Calculated properties

* α-cristobalite SiO2(101) with 4.9 NH2 per 100 Å², etch step (*O)2SiF2 + HF(g) + H2O(g) → (*O)SiF3 + *OH + H2O(g) (HF breaking the Si-O back bond, with H2O as the proton's relay; once the site has reacted with 1 HF), 1.63 nm² cell: transition-state theory on HSE06-D3(BJ)//r²SCAN+rVV10 with a CCSD(T) cluster correction (remark: r2SCAN+rVV10 missed its lab check on barriers; the surface is metastable, as it has a lower form) log10 of the rate constant of crossing the barrier in s⁻¹ (from the adsorbed state, 25 °C) -12.1, log10 of the rate constant of crossing the barrier in s⁻¹ (from the adsorbed state, 250 °C) -2.3, log10 of the rate constant of crossing the barrier in s⁻¹ (from the adsorbed state, 600 °C) 3.0
* β-Si3N4(0001) surface with 6.0 NH2/nm² and 6.0 NH/nm², reaction N-SiH2(NEt2)* + NH2 → N-SiH2(NH2)* + NEt2 (ligand's substitution by a radical; following N-H* + SiH2(NEt2)2 → N-SiH2(NEt2)* + HNEt2; the grafted Si is bonded to one NH of the surface), 1.50 nm² cell: transition-state theory on HSE06-D3(BJ)//r²SCAN+rVV10 with a CCSD(T) cluster correction (remark: not checked against measurements) log10 of the rate constant of crossing the barrier in s⁻¹ (from the start of the path, 300 °C) 7.7, log10 of the rate constant of crossing the barrier in s⁻¹ (from the start of the path, 400 °C) 8.2
* Ge(111), with one H on each top Ge atom, etch step (*Ge)GeH2(OH) + HF(g) + H2O(g) → *GeH + GeH2F(OH)(g) + H2O(g) (HF breaking the last Ge-Ge back bond, with H2O as the proton's relay), 1.25 nm² cell: transition-state theory on HSE06-D3(BJ)//r²SCAN+rVV10 (remark: r2SCAN+rVV10 missed its lab check on barriers; this method's largest rise lies between other states) log10 of the rate constant of crossing the barrier in s⁻¹ (from the adsorbed state, 25 °C) -16.2, log10 of the rate constant of crossing the barrier in s⁻¹ (from the adsorbed state, 250 °C) -4.2, log10 of the rate constant of crossing the barrier in s⁻¹ (from the adsorbed state, 600 °C) 2.1